First-principles data

r²SCAN run on B₄Ir₂Rh₃Y₂ in Fmmm, orthorhombic finished: colour CIELAB (L*) = 77, colour CIELAB (a*) = 1, colour CIELAB (b*) = 4, colour CIELAB (C*) = 5
r²SCAN run on Ca2Ag2Au3 in C2/m finished: colour CIELAB (L*) = 86, colour CIELAB (a*) = -2, colour CIELAB (b*) = 8, colour CIELAB (C*) = 8